Computed values

[r2SCAN meta-GGA] low-density amorphous InGaZnO4 (5.24 g/cm³), metal with the most spin at an O vacancy holding one H (charge 0; with one electron trapped on metals) (remark: not checked against measurements; a learned potential made the glass; this method's Ga and In couplings were 30 to 70% too small in two measured radicals; the isotropic part lacks core polarization; such forms are almost never the stable ones; most sites may ionize in a larger cell; some sites aren't minima in HSE06): isotropic ⁶⁹Ga hyperfine coupling (mean over 5 sites where that is Ga) = 1835 MHz, isotropic ⁶⁹Ga hyperfine coupling (lowest of 5 sites where that is Ga) = 832 MHz, isotropic ⁶⁹Ga hyperfine coupling (highest of 5 sites where that is Ga) = 3969 MHz, scatter (1σ) of the isotropic ⁶⁹Ga hyperfine coupling (over 5 sites where that is Ga) = 1256 MHz